First-principles data

## Tl₂CeBr₂Cl₄ in C2/m
r2SCAN+rVV10 shifted to the HSE06 gap results
refractive index in the long-wavelength limit: 2.03
ε∞: 4.11
real part of the complex refractive index at 589 nm: 2.14
long-wavelength Δn: 0.047
birefringence value (Δn) at λ = 589 nm: 0.080
optical absorption edge at 1 μm⁻¹ (direct transitions only): 2.80 eV

## ordered BiSeI₀.₅Br₀.₅ in P3m1
r2SCAN+rVV10 shifted to the HSE06 gap results
refractive index in the long-wavelength limit: 3.02
ε∞: 9.13
real part of the complex refractive index at 589 nm: 3.51
long-wavelength Δn: 0.201
birefringence value (Δn) at λ = 589 nm: 0.386
optical absorption edge at 1 μm⁻¹ (direct transitions only): 1.84 eV

## AgGeBO₄ in I4̄
r2SCAN shifted to the HSE06 gap results
refractive index in the long-wavelength limit: 1.77
ε∞: 3.12
real part of the complex refractive index at 589 nm: 1.79
long-wavelength Δn: 0.022
birefringence value (Δn) at λ = 589 nm: 0.024
reciprocal dispersive power: 48

## CuAlCOCl₄ in P1̄
r2SCAN+rVV10 shifted to the HSE06 gap results
refractive index in the long-wavelength limit: 1.68
ε∞: 2.81
real part of the complex refractive index at 589 nm: 1.70
long-wavelength Δn: 0.113
birefringence value (Δn) at λ = 589 nm: 0.123
reciprocal dispersive power: 40

## Mn3OF6 in P1
r2SCAN+U shifted to the HSE06 gap results
refractive index in the long-wavelength limit: 1.96
ε∞: 3.84
real part of the complex refractive index at 589 nm: 2.14
long-wavelength Δn: 0.186
birefringence value (Δn) at λ = 589 nm: 0.414
optical absorption edge at 1 μm⁻¹ (direct transitions only): 1.52 eV

## Ba₅Ho₈Mn₄O₂₁ in I4/m
r2SCAN+U shifted to the HSE06 gap results
refractive index in the long-wavelength limit: 2.00
ε∞: 3.99
real part of the complex refractive index at 589 nm: 2.04
long-wavelength Δn: 0.024
birefringence value (Δn) at λ = 589 nm: 0.028
reciprocal dispersive power: 35

## Rb₂Bi(IO₃)₅ in Aem2
r2SCAN shifted to the HSE06 gap results
refractive index in the long-wavelength limit: 1.98
ε∞: 3.90
real part of the complex refractive index at 589 nm: 2.03
long-wavelength Δn: 0.044
birefringence value (Δn) at λ = 589 nm: 0.049
reciprocal dispersive power: 23

## Eu₂Zn(BO₃)₂ in C2/m
r2SCAN shifted to the HSE06 gap results
refractive index in the long-wavelength limit: 1.92
ε∞: 3.68
real part of the complex refractive index at 589 nm: 2.00
long-wavelength Δn: 0.098
birefringence value (Δn) at λ = 589 nm: 0.127
optical absorption edge at 1 μm⁻¹ (direct transitions only): 2.71 eV

## Cs2MoCl6 in Fm-3m
r2SCAN+U+rVV10 shifted to the HSE06 gap results
refractive index in the long-wavelength limit: 1.92
ε∞: 3.68
real part of the complex refractive index at 589 nm: 1.96
optical absorption edge at 1 μm⁻¹ (direct transitions only): 1.68 eV
theoretical optical absorption onset relative to Eg: 0.22 eV
optical absorption edge at 10 μm⁻¹ (direct transitions only): 3.00 eV

## C₁₂H₁₂Br₂CdN₂ in C2/c
r2SCAN+rVV10 shifted to the HSE06 gap results
refractive index in the long-wavelength limit: 1.84
ε∞: 3.40
real part of the complex refractive index at 589 nm: 1.90
long-wavelength Δn: 0.342
birefringence value (Δn) at λ = 589 nm: 0.401
reciprocal dispersive power: 19

## Cs₂Sr₂BiP in P4mm
r2SCAN+rVV10 shifted to the HSE06 gap results
refractive index in the long-wavelength limit: 2.49
ε∞: 6.22
real part of the complex refractive index at 589 nm: 3.09
long-wavelength Δn: 0.040
birefringence value (Δn) at λ = 589 nm: 0.133
optical absorption edge at 1 μm⁻¹ (direct transitions only): 1.95 eV

## Ba₃PbBr₈ in I4/mmm
r2SCAN shifted to the HSE06 gap+SOC results
refractive index in the long-wavelength limit: 1.92
ε∞: 3.70
real part of the complex refractive index at 589 nm: 1.99
long-wavelength Δn: 0.000
birefringence value (Δn) at λ = 589 nm: 0.001
reciprocal dispersive power: 19

## KYHP₃O₁₀ in P1̄
r2SCAN shifted to the HSE06 gap results
refractive index in the long-wavelength limit: 1.60
ε∞: 2.55
real part of the complex refractive index at 589 nm: 1.61
long-wavelength Δn: 0.021
birefringence value (Δn) at λ = 589 nm: 0.022
reciprocal dispersive power: 78

## C₁₃H₁₆S₅ in P2₁
r2SCAN+rVV10 shifted to the HSE06 gap results
refractive index in the long-wavelength limit: 1.92
ε∞: 3.68
real part of the complex refractive index at 589 nm: 2.02
long-wavelength Δn: 0.354
birefringence value (Δn) at λ = 589 nm: 0.497
reciprocal dispersive power: 7.1

## Rb₃BiSe₃ in P2₁3
r2SCAN shifted to the HSE06 gap+SOC results
refractive index in the long-wavelength limit: 2.18
ε∞: 4.73
real part of the complex refractive index at 589 nm: 2.42
optical absorption edge at 1 μm⁻¹ (direct transitions only): 2.58 eV
theoretical optical absorption onset relative to Eg: 0.02 eV
optical absorption edge at 10 μm⁻¹ (direct transitions only): 2.66 eV

## RbAsCl₆ in F4̄3m
r2SCAN+rVV10 shifted to the HSE06 gap results
refractive index in the long-wavelength limit: 1.79
ε∞: 3.21
real part of the complex refractive index at 589 nm: 1.87
optical absorption edge at 1 μm⁻¹ (direct transitions only): 2.63 eV
theoretical optical absorption onset relative to Eg: 0.78 eV
optical absorption edge at 10 μm⁻¹ (direct transitions only): 3.35 eV

## CsBeCl3 in C2/m
r2SCAN+rVV10 shifted to the HSE06 gap results
refractive index in the long-wavelength limit: 1.66
ε∞: 2.74
real part of the complex refractive index at 589 nm: 1.67
long-wavelength Δn: 0.020
birefringence value (Δn) at λ = 589 nm: 0.021
reciprocal dispersive power: 55

## Gd₃BiO₇ in Cmcm
r2SCAN shifted to the HSE06 gap results
refractive index in the long-wavelength limit: 2.10
ε∞: 4.40
real part of the complex refractive index at 589 nm: 2.17
long-wavelength Δn: 0.052
birefringence value (Δn) at λ = 589 nm: 0.057
reciprocal dispersive power: 18

## CsAtF₂ in R3̄m
r2SCAN shifted to the HSE06 gap results
refractive index in the long-wavelength limit: 1.61
ε∞: 2.61
real part of the complex refractive index at 589 nm: 1.64
long-wavelength Δn: 0.146
birefringence value (Δn) at λ = 589 nm: 0.156
reciprocal dispersive power: 32

## NbSe₂I₂ in C2/m
r2SCAN+rVV10 shifted to the HSE06 gap results
refractive index in the long-wavelength limit: 2.70
ε∞: 7.32
real part of the complex refractive index at 589 nm: 3.02
long-wavelength Δn: 0.297
birefringence value (Δn) at λ = 589 nm: 0.488
optical absorption edge at 1 μm⁻¹ (direct transitions only): 1.93 eV

## Bi₃O₂F₅ in Pnma
r2SCAN shifted to the HSE06 gap+SOC results
refractive index in the long-wavelength limit: 2.04
ε∞: 4.18
real part of the complex refractive index at 589 nm: 2.10
long-wavelength Δn: 0.046
birefringence value (Δn) at λ = 589 nm: 0.051
reciprocal dispersive power: 25

## MgW₄O₁₂ in P1
r2SCAN+U shifted to the HSE06 gap results
refractive index in the long-wavelength limit: 2.94
ε∞: 8.65
real part of the complex refractive index at 589 nm: 2.08
long-wavelength Δn: 0.525
birefringence value (Δn) at λ = 589 nm: 0.236
optical absorption edge at 1 μm⁻¹ (direct transitions only): 0.97 eV

## Rb₂NbO₂F₃ in Pnma
r2SCAN shifted to the HSE06 gap results
refractive index in the long-wavelength limit: 1.67
ε∞: 2.78
real part of the complex refractive index at 589 nm: 1.69
long-wavelength Δn: 0.092
birefringence value (Δn) at λ = 589 nm: 0.102
reciprocal dispersive power: 37

## C24H18N10O10 in P-1
r2SCAN+rVV10 shifted to the HSE06 gap results
refractive index in the long-wavelength limit: 1.83
ε∞: 3.36
real part of the complex refractive index at 589 nm: 1.90
long-wavelength Δn: 0.509
birefringence value (Δn) at λ = 589 nm: 0.585
reciprocal dispersive power: 16

## TlYFeCl₆ in C2
r2SCAN+U+rVV10 shifted to the HSE06 gap results
refractive index in the long-wavelength limit: 1.81
ε∞: 3.27
real part of the complex refractive index at 589 nm: 1.85
long-wavelength Δn: 0.010
birefringence value (Δn) at λ = 589 nm: 0.012
reciprocal dispersive power: 29

## CeSe2Cl2 in C2/m
r2SCAN+rVV10 shifted to the HSE06 gap results
refractive index in the long-wavelength limit: 2.53
ε∞: 6.38
real part of the complex refractive index at 589 nm: 2.52
long-wavelength Δn: 0.173
birefringence value (Δn) at λ = 589 nm: 0.505
optical absorption edge at 1 μm⁻¹ (direct transitions only): 1.42 eV

## CsZnAlF₆ in Imma
r2SCAN shifted to the HSE06 gap results
refractive index in the long-wavelength limit: 1.45
ε∞: 2.10
real part of the complex refractive index at 589 nm: 1.46
long-wavelength Δn: 0.002
birefringence value (Δn) at λ = 589 nm: 0.002
reciprocal dispersive power: 110

## AuInS₂ in I4̄2m
r2SCAN+rVV10 shifted to the HSE06 gap results
refractive index in the long-wavelength limit: 2.49
ε∞: 6.18
real part of the complex refractive index at 589 nm: 2.64
long-wavelength Δn: 0.025
birefringence value (Δn) at λ = 589 nm: 0.007
reciprocal dispersive power: 13

## ilmenite-type LiTaO₃
r2SCAN shifted to the HSE06 gap results
refractive index in the long-wavelength limit: 1.97
ε∞: 3.90
real part of the complex refractive index at 589 nm: 2.01
long-wavelength Δn: 0.174
birefringence value (Δn) at λ = 589 nm: 0.188
reciprocal dispersive power: 39
measured: LiTaO3 (R3c): refractive index 2.18 (at 633 nm, zero field), electronic permittivity 4.5 (single crystal, in the basal plane, 300 K, infrared reflectivity fit), size of the birefringence 0.002 (stoichiometric composition)

## TiO in P1
r2SCAN+U shifted to the HSE06 gap results
refractive index in the long-wavelength limit: 3.67
ε∞: 13.5
real part of the complex refractive index at 589 nm: 3.65
long-wavelength Δn: 0.271
birefringence value (Δn) at λ = 589 nm: 1.206
optical absorption edge at 1 μm⁻¹ (direct transitions only): 1.07 eV
measured: TiO (Fm-3m): refractive index 2.1 (at 550 nm, sputtered film)

## RbCdAsCl₆ in P312
r2SCAN+rVV10 shifted to the HSE06 gap results
refractive index in the long-wavelength limit: 1.88
ε∞: 3.53
real part of the complex refractive index at 589 nm: 1.94
long-wavelength Δn: 0.019
birefringence value (Δn) at λ = 589 nm: 0.024
reciprocal dispersive power: 19

## Li₂PdTeO₆ in Pnn2
r2SCAN shifted to the HSE06 gap results
refractive index in the long-wavelength limit: 2.26
ε∞: 5.09
real part of the complex refractive index at 589 nm: 2.37
long-wavelength Δn: 0.202
birefringence value (Δn) at λ = 589 nm: 0.225
reciprocal dispersive power: 13